Calculated properties

gaseous Ti(SiHBrCl)Br3 / ωB97X-D3(BJ) / dipole moment: 1.45 D
V_O near the interface of orthorhombic HfO2 with its (100) face on amorphous SiO2, d = 0.3 Å from interface 1 into the orthorhombic HfO2 layer, nearest neighbours 2 Hf, 1 Si / HISS (remark: one site in one model; includes a wider rearrangement of the stack; the same calculation in HSE06 missed its lab check) / effective correlation energy U (charge +1): -1.76 eV / effective correlation energy U (charge 0): 2.16 eV
amorphous In-Zn oxide (In:Zn = 1:3), Zn atom (bonded to 4 O; to 5 O without the defect; 3.69 Å from the defect) at an O vacancy (charge 0; the missing O was bonded to 1 In and 3 Zn; nearest metals Zn at 1.5 Å, Zn at 1.5 Å, In at 2.1 Å, Zn at 2.5 Å and Zn at 3.0 Å) / r2SCAN (remark: not checked against measurements; a learned potential made the glass; it may ionize in a larger cell; with the core hole its sign may differ) / initial-state Zn 1s binding-energy shift (relative to its element's mean in the defect-free film): 0.41 eV / initial-state Zn 1s binding-energy shift (relative to the same atom without the defect): 0.05 eV
reaction SiH2Cl2* → SiHCl2* + H* on Si-terminated NiSi2(111) precovered with 1.7 PF3 per nm², 1.15 nm² of surface per periodic cell / rev-vdW-DF2 (remark: this method missed its lab check on clean surfaces' barriers) / energy of the transition state relative to the gas-phase reactant: 0.07 eV / energy of the transition state less that on the clean surface, both relative to the gas: -0.07 eV
silicon, complex of a substitutional Zn dopant and interstitial F (Zn_Si–F_i), most stable configuration of each charge state / DD-r2SCAN / lowest principal value of the elastic dipole (positive if it expands the crystal) (charge -1, Fermi level at the valence band top): 5.8 eV / middle principal value of the elastic dipole (positive if it expands the crystal) (charge -1, Fermi level at the valence band top): 6.3 eV / highest principal value of the elastic dipole (positive if it expands the crystal) (charge -1, Fermi level at the valence band top): 15.4 eV
aluminum nitride, complex of S on the N site and Sc on the Al site (S_N–Sc_Al), charge 0, spin 1/2, about Cs symmetry, nucleus: Al with 3 N at 1.85 to 1.87 Å and 1 S at 2.19 Å, 3.8 Å from the atom with the most spin / DD-PBE0 on HSE06 geometries / quadrupole coupling eQVzz/h of ²⁷Al: 9.51 MHz / net spin on the atom (in its Voronoi cell): 0.024 electrons
amorphous La2Si2O7, reaction Si-O + H2 → Si-H + H-O of one molecule with one Si-O bond, mean over 3 typical bonds / rev-vdW-DF2 on r2SCAN+rVV10 geometries (remark: the same calculation in r2SCAN+rVV10 missed its lab check on reaction energies; a learned potential made the glass; the search is unsure in glasses with a metal; at some sites the attacked bond doesn't fully break) / reaction energy (from the free gas and the empty glass, negative if favourable): 1.53 eV
cubic boron arsenide [F-43m], complex of C on the As site and C on the As site (C_As–C_As), charge 0, Cs symmetry, local vibrational mode: the highest of 12 found about its light atoms, mainly a stretch of B-C / r2SCAN (remark: the structure may be metastable in r2SCAN; a nearby empty level may soften the modes too much; further local modes may be missing) / isotope shift of the harmonic wavenumber (¹³C in place of ¹²C at both of the defect's C): -19.9 cm-1 / isotope shift of the harmonic wavenumber (¹⁰B in place of ¹¹B at a B 1.59 Å from the defect's C): 20.2 cm-1
amorphous In-Ga oxide (In:Ga = 3:1), In atom (bonded to 5 O; 3.85 Å from the defect) at an O vacancy with one H 2.3 Å away (charge -1; as H on metal; the missing O was bonded to 4 In; the metals nearest to the vacant site are Ga at 1.6 Å, In at 2.2 Å, In at 2.3 Å, In at 2.6 Å and In at 3.7 Å) / HSE06 on r2SCAN geometries (remark: such values missed their lab check, which had only other elements; a learned potential made the glass; it may ionize in a larger cell; metals trap two of the electrons, and in HSE06 such forms are almost never as stable as charge +1; the sign means little, as η is near 1) / quadrupole coupling C_Q of ¹¹⁵In: -245 MHz
O interstitial defect in a low-density amorphous InGaZnO4 network (5.53 g cm⁻³), q = -1, bond distances in Å: O-Ga 1.85, O-Ga 1.87, O-Zn 1.88 / r2SCAN (remark: a learned potential made the glass) / Bader charge of that O: -1.33 e
Sb(N(CH3)2)3 + Si2H6 → SbH(N(CH3)2)2 + CH3N(CH3)SiH2SiH3 (gas phase) / ωB97M-V//ωB97X-D3(BJ) (remark: not checked against measurements) / activation enthalpy at 298 K (from separated reactants, singlet path): 52.1 kJ/mol
dissociation of adsorbed Mo(CO)2 into adsorbed Mo(CO) and CO on the (110) surface of tetragonal MoSi2, Mo/Si-terminated / RPBE//rev-vdW-DF2 (remark: this method puts whole depositions too far uphill) / reaction energy (each species adsorbed separately): 0.43 eV
Si(110) with all other surface sites terminated by H, reaction SnH3* + H* → SnH2* + H2(g) (elimination from an adsorbed fragment; the group's H leaves with the other site's H) at two bonded surface atoms (Ge-SnH3 and Ge-H), calculated in a cell of 1.25 square nanometers / r2SCAN+rVV10 (remark: the path's product lies well above the lowest) / change in the cell's outward dipole (after the step, with any gaseous product gone, from the surface before the step): 0.18 e Å
V_O near the interface of orthorhombic Hf0.5Zr0.5O2 with its (100) face on amorphous Al2O3, layer: amorphous Al2O3, distance from interface 2: 0.1 Å, bonded atoms: 2 Al + 1 Hf + 1 Zr / HSE06 (remark: one site in one model; the glass itself may hold the carrier; a broken-symmetry spin state; this method missed its lab check) / vertical level above valence band of orthorhombic Hf0.5Zr0.5O2 (charge -2 to -1): 4.42 eV / relaxation energy after the vertical transition (charge -2 to -1): 0.90 eV / mass-weighted displacement ΔQ between the charge states (-1/-2): 3.6 amu^½ Å
a regular Ge-Ge bond near the interface of GeO2 on Ge(001) (model 2), 0.0 Å into the Ge from interface 1, total charge 0, reaction: Ge-Ge + HF → Ge-F + H-Ge / HISS (remark: one path at one site in one model; may include a change elsewhere in the stack; not checked against measurements) / energy of the initial state relative to the neutral site alone and HF in the gas: -0.14 eV / energy of the transition state relative to the neutral site alone and HF in the gas: 1.95 eV
rearranged, fluorinated (10-10) surface of wurtzite ZnO with fluorine on it, after exchange of 4.5 oxygen atoms per square nanometer for 2 F each, reaction O(surface) + F2(g) → 2 F(surface) + 1/2 O2(g), simulation cell with a 1.34 nm² cross-section parallel to the surface / rev-vdW-DF2//r2SCAN+rVV10 (remark: not checked against measurements; a rebuilt layer, which a real surface needn't reach) / mean reaction energy (from zero up to this coverage): -3.83 eV